orthorhombic GaGeTe$_3$ (Cmc2$_1$) | r2SCAN+rVV10 | volume 29.7 Å³/atom
orthorhombic Ba$_2$ZnAlF$_9$ (Pnma) | DFT-r2SCAN | volume 13.9 Å³/atom
La₃AuTe₂ (C2/m, #12) | r2SCAN+rVV10 | volume 32.6 Å³/atom
Ba4TiIr2O10 (Cmc21) | DFT-r2SCAN | volume 14.9 Å³/atom